| crystal | system | method | remark | stable charge state at the a-La2O3 VBM [e] | charge state of lowest formation energy at the conduction band minimum of amorphous La2O3 [e] |
|---|---|---|---|---|---|
| O-vacancy defect near the interface of an amorphous La2O3 film on amorphous SiO2 | 3.3 Å into the amorphous SiO2 from interface 2, at a site bonded to 2 Si | HISS | one site in one model; shallow levels aren't counted; a nearby site is lower; a lower state of another sort isn't counted | 2 | 0.00 |